Computed values

Crystal, Space group, Method, Result
Am1 Na1 O6 Sr1 W1, Cm, r2SCAN, mean Bader atomic volume of sodium 7.3 Å3; mean Bader atomic volume of strontium 16.7 Å3; mean Bader atomic volume of americium 18.5 Å3; mean Bader atomic volume of tungsten 8.5 Å3; mean Bader atomic volume of oxygen 13.8 Å3
CuAuAl, I4mm, r2SCAN, unscreened intraband plasma energy 7.66 eV; smallest principal value of unscreened ħω_p 6.47 eV; energy of the lowest plasmon mode 15.19 eV; plasmonic figure of merit −ε′/ε″ at 633 nm 0.67; solar energy absorption of an opaque layer 32 %; VLT (10 nm film) 31 %
B2 O6 Pd1 Sn1, P-1, r2SCAN shifted to the HSE06 gap, lowest photon energy with direct absorption coefficient α_dir ≥ 1 μm⁻¹ 3.29 eV; computed absorption edge offset above Eg 0.21 eV; lowest photon energy with direct absorption coefficient α_dir ≥ 10 μm⁻¹ 5.01 eV; direct contribution to the absorption coefficient at 589 nm 0.00 per μm; ideal solar conversion efficiency of a 0.5 micron thick PV cell without phonon-assisted absorption 2.0 %
Ti10NiSb5, I422, r2SCAN, computed band gap 0.00 eV
Cl1 H2 N3 Sr6, P-3m1, HSE06, computed smallest direct gap 2.81 eV; computed electronic band gap Eg with SOC included 2.80 eV
RbAgVTe3, P21/m, r2SCAN+rVV10, electronic DOS at the Fermi energy 0.30 per eV per atom
Ca1 Nb1 O6 Sr2, P2_1/c, r2SCAN, avg. Bader charge (Sr) 1.63 e; avg. Bader charge (Ca) 1.57 e; avg. Bader charge (Nb) 2.86 e; avg. Bader charge (O) -1.28 e
Co1 Ni1 Th2, P2_1/m, r2SCAN, unscreened intraband plasma energy 4.82 eV; smallest principal value of unscreened ħω_p 3.92 eV; energy of the lowest plasmon mode 13.83 eV; plasmonic figure of merit −ε′/ε″ at 633 nm 0.09; solar energy absorption of an opaque layer 37 %; VLT (10 nm film) 16 %
NaGeTaO5, C2/c, r2SCAN, Ge NQCC (absolute value) 9.05 MHz; highest-frequency Ge NQR line 1.43 MHz; Ta-site Vzz -19.3 ×10²¹ V/m²; Ta-site field-gradient asymmetry parameter 0.60; Ta NQCC (absolute value) 1480 MHz; highest-frequency Ta NQR line 305 MHz
Pd3Cu2Ag3, Immm, r2SCAN, imaginary part of the dielectric constant due to interband transitions at 0.5 eV 27; imaginary part of the dielectric constant due to interband transitions at 0.75 eV 31; imaginary part of the dielectric constant due to interband transitions at 1 eV 35; imaginary part of the dielectric constant due to interband transitions at 1.25 eV 23; imaginary part of the dielectric constant due to interband transitions at 1.5 eV 19; imaginary part of the dielectric constant due to interband transitions at 2 eV 14
Ga2 In1 Sn1, Cmcm, r2SCAN, unscreened intraband plasma energy 7.36 eV; smallest principal value of unscreened ħω_p 6.71 eV; energy of the lowest plasmon mode 12.80 eV; plasmonic figure of merit −ε′/ε″ at 633 nm 1.4; solar energy absorption of an opaque layer 15 %; VLT (10 nm film) 9 %
As2 Ca2 Co2 N1, C2/m, r2SCAN, N 2p orbital occupancy per atom 4.4; N 2p-band center vs. EF (occupied states) -4.70 eV